Calculated properties

NiCu$_6$Ge [P$\bar{6}$m2] | r2SCAN | density of electronic states g(E) within roughly 0.2 eV on either side of the Fermi level: 0.345 states/eV per atom
Ca$_3$In$_2$O$_5$Se [P4/mmm] | EV93 | conduction-band effective mass: 0.24 m₀
Ba$_2$PtF$_6$ [I4/mmm] | PBEsol (remark: doubtful: a missing or small moment may come from starting with too little spin, or none) | density of electronic states g(E) within roughly 0.2 eV on either side of the Fermi level: 0.116 states/eV per atom
Cd$_4$ZnSTe$_4$ [R3m] | Stillinger-Weber (force field) | volume: 30.9 Å³/atom